[PET-OMAD-S+D3(BJ) (machine-learned potential)] kesterite Cu2ZnSnSe4 in I-4, under +1.5% shear between [110] and [001]: lowest optical phonon at the zone centre (negative if imaginary) = 53.53 cm⁻¹
[EAM (force field)] Ti5Ta in P-62m: lowest optical phonon at the zone centre (negative if imaginary) = 92.95 cm⁻¹
[PBEsol] In6WO12 in R-3, biaxially strained by +1.5% in the (0001) plane: lowest optical phonon at the zone centre (negative if imaginary) = 80.67 cm⁻¹, mean electronic relative permittivity = 5.506, long-wavelength refractive index (mean over directions) = 2.346, birefringence (extraordinary less ordinary index) = -0.067
[PBEsol] Zr3RuPd2Al3 in P-62m: lowest optical phonon at the zone centre (negative if imaginary) = 85.81 cm⁻¹, resistivity from phonons at 300 K (in the basal plane) = 96.32 μΩ cm, resistivity from phonons at 300 K (along c) = 40.66 μΩ cm, electron-phonon coupling constant λ = 0.516, electrons' mean free path at 300 K = 2.525 nm
[r2SCAN] RbCaSbCl6 in P312: lowest optical phonon at the zone centre (negative if imaginary) = 29.80 cm⁻¹
[r2SCAN] BaSr3AsGe3 in Pmm2 (remark: doubtful: the k-mesh, or the interpolation on it, may be too coarse): lowest optical phonon at the zone centre (negative if imaginary) = 41.43 cm⁻¹
[r2SCAN] ordered Pd3Te1.5Se0.5 in R3: lowest optical phonon at the zone centre (negative if imaginary) = 74.32 cm⁻¹
[SevenNet-l3i5 (machine-learned potential)] Ir2Ag3 in R-3m: lowest optical phonon at the zone centre (negative if imaginary) = 25.83 cm⁻¹
[PET-MAD-S 1.6 (machine-learned potential)] In5AlP4As2 in P3m1, biaxially strained by +2.4% in the (0001) plane: lowest optical phonon at the zone centre (negative if imaginary) = 32.87 cm⁻¹
[PBEsol] Ta3Pt in Pm-3n: lowest optical phonon at the zone centre (negative if imaginary) = 65.39 cm⁻¹
[PBEsol] Cs4Na2Li2TeSe3 in Fmm2, at a pressure of 6 GPa: lowest optical phonon at the zone centre (negative if imaginary) = 51.35 cm⁻¹
[PBEsol] Cr6PdPtN2 in Fm-3m: lowest optical phonon at the zone centre (negative if imaginary) = -83.92 cm⁻¹